Computed values

Q: What does r2SCAN+rVV10 give for a shorted thin-film capacitor of wurtzite-structured Al0.67Sc0.33N(0001) with Ti-terminated TiN(111) as top and bottom electrodes (8 cation planes thick, ordered alloy with zigzag chains of the rarer cation, rock-salt TiN strained to fit the film, abrupt single-domain model, with Al in place of all the outermost cations at its top interface, polarized away from the top interface, planes counted from the interface that the polarization points away from) (remark: not checked against measurements; the electrode is strained by up to 5.6%)?
A: The out-of-plane polar cation–anion displacement in cation layer 1 is 0.54 Å, the out-of-plane polar cation–anion displacement in cation layer 2 is 0.53 Å, the out-of-plane polar cation–anion displacement in cation layer 3 is 0.55 Å, the out-of-plane polar cation–anion displacement in cation layer 4 is 0.54 Å, the out-of-plane polar cation–anion displacement in cation layer 5 is 0.54 Å and the out-of-plane polar cation–anion displacement in cation layer 6 is 0.54 Å.